Simulation summary

According to DD-RSH-CAM, interstitial As in cubic Y2O3 (Ia-3) has an As–O nearest-neighbour bond length for charge +5 of 1.83 Å, an As–O nearest-neighbour bond length for charge +3 of 1.76 Å, an As–O nearest-neighbour bond length for charge +1 of 2.08 Å, an As–O nearest-neighbour bond length for charge -1 of 1.91 Å and an As–Y nearest-neighbour bond length for charge -3 of 2.52 Å.
At the DD-RSH-CAM level, an As-for-Zn substitution in B4 zinc monoxide (remark: this charge state isn't settled) shows an As–O nearest-neighbour bond length for charge +3 of 1.69 Å, an off-centre displacement of the As atom at charge +3 of 0.02 Å, an As–O nearest-neighbour bond length for charge +1 of 1.79 Å and an off-centre displacement of the As atom at charge +1 of 0.11 Å.
At the HSE06 level, interstitial As in cubic scandium(III) oxide (Ia-3) shows an As–O nearest-neighbour bond length for charge +5 of 1.84 Å, an As–O nearest-neighbour bond length for charge +3 of 1.77 Å and an As–O nearest-neighbour bond length for charge +1 of 2.04 Å.
According to HSE06, interstitial As in t-zirconium oxide (remark: this charge state isn't settled) has an As–O nearest-neighbour bond length for charge +5 of 1.78 Å, an As–O nearest-neighbour bond length for charge +3 of 1.76 Å, an As–O nearest-neighbour bond length for charge +1 of 1.90 Å, an As–O nearest-neighbour bond length for charge -1 of 1.87 Å, an As–O nearest-neighbour bond length for charge -2 of 2.33 Å and an As–Zr nearest-neighbour bond length for charge -3 of 2.58 Å.
At the HSE06 level, As on Be's site in wurtzite BeO (P63mc) shows an As–O nearest-neighbour bond length for charge +3 of 1.68 Å, an off-centre displacement of the As atom at charge +3 of 0.03 Å, an As–O nearest-neighbour bond length for charge +1 of 1.86 Å, an off-centre displacement of the As atom at charge +1 of 0.12 Å, an As–O nearest-neighbour bond length for charge 0 of 1.95 Å and an off-centre displacement of the As atom at charge 0 of 0.32 Å.
According to HSE06, an As-for-O substitution in alpha-gallia (R-3c) has an As–O nearest-neighbour bond length for charge +7 of 1.71 Å, an off-centre displacement of the As atom at charge +7 of 2.31 Å, an As–O nearest-neighbour bond length for charge +5 of 1.71 Å, an off-centre displacement of the As atom at charge +5 of 1.19 Å, an As–O nearest-neighbour bond length for charge +4 of 1.76 Å and an off-centre displacement of the As atom at charge +4 of 1.26 Å.
At the DD-RSH-CAM level, interstitial As in trigonal lithium metaniobate shows an As–O nearest-neighbour bond length for charge -1 of 1.88 Å.
At the HSE06 level, As on Te's site in alpha-TeO2 (P41212) shows an As–O nearest-neighbour bond length for charge +1 of 1.66 Å, an off-centre displacement of the As atom at charge +1 of 0.48 Å, an As–O nearest-neighbour bond length for charge -1 of 1.77 Å and an off-centre displacement of the As atom at charge -1 of 0.13 Å.
According to r²SCAN, an As-for-Zr substitution in triclinic hafnium zirconate (HfZrO4) (P-1) (atomically ordered alloy) has an As–O nearest-neighbour bond length for charge +1 of 1.82 Å, an off-centre displacement of the As atom at charge +1 of 0.26 Å, an As–O nearest-neighbour bond length for charge -1 of 1.85 Å and an off-centre displacement of the As atom at charge -1 of 0.35 Å.
At the r²SCAN level, interstitial As in rock-salt magnesium monoxide (remark: this charge state isn't settled) shows an As–O nearest-neighbour bond length for charge +3 of 1.79 Å and an As–O nearest-neighbour bond length for charge -1 of 1.77 Å.
According to r²SCAN, interstitial As in distorted-rutile niobium(IV) oxide (I41/a) (remark: this charge state isn't settled) has an As–O nearest-neighbour bond length for charge +1 of 1.88 Å, an As–Nb nearest-neighbour bond length for charge -1 of 2.44 Å and an As–Nb nearest-neighbour bond length for charge -2 of 2.46 Å.
According to r²SCAN, an As-for-O substitution in ferroelectric lithium metatantalate has an As–O nearest-neighbour bond length for charge +3 of 1.79 Å, an off-centre displacement of the As atom at charge +3 of 1.27 Å, an As–O nearest-neighbour bond length for charge +1 of 1.97 Å, an off-centre displacement of the As atom at charge +1 of 0.74 Å, an As–Li nearest-neighbour bond length for charge -1 of 2.27 Å and an off-centre displacement of the As atom at charge -1 of 0.62 Å.
At the HSE06 level, an As-for-O substitution in α-quartz silicon(IV) oxide shows an As–O nearest-neighbour bond length for charge +4 of 1.91 Å, an off-centre displacement of the As atom at charge +4 of 1.36 Å, an As–O nearest-neighbour bond length for charge +3 of 1.96 Å, an off-centre displacement of the As atom at charge +3 of 1.40 Å, an As–O nearest-neighbour bond length for charge +2 of 2.05 Å and an off-centre displacement of the As atom at charge +2 of 1.08 Å.
At the r²SCAN level, interstitial As in anatase (titanium(IV) oxide) shows an As–O nearest-neighbour bond length for charge +5 of 1.72 Å and an As–O nearest-neighbour bond length for charge +3 of 1.81 Å.
According to DD-RSH-CAM, an As-for-Ge substitution in rutile germanium oxide (P42/mnm) has an As–O nearest-neighbour bond length for charge +1 of 1.82 Å, an off-centre displacement of the As atom at charge +1 of 0.00 Å, an As–O nearest-neighbour bond length for charge -1 of 2.05 Å and an off-centre displacement of the As atom at charge -1 of 0.00 Å.
At the r²SCAN level, an As-for-O substitution in rutile tin(IV) oxide (P42/mnm) shows an As–O nearest-neighbour bond length for charge +5 of 1.78 Å, an off-centre displacement of the As atom at charge +5 of 1.53 Å, an As–O nearest-neighbour bond length for charge +3 of 1.83 Å, an off-centre displacement of the As atom at charge +3 of 1.28 Å, an As–O nearest-neighbour bond length for charge +1 of 1.92 Å and an off-centre displacement of the As atom at charge +1 of 0.86 Å.